Computed values

- PdIn2 in Fm-3m: DFT (r2SCAN) lightness (L*) 81, CIELAB a* (+ red, − green) 14, CIE b* -7, C* value in CIELAB color space 16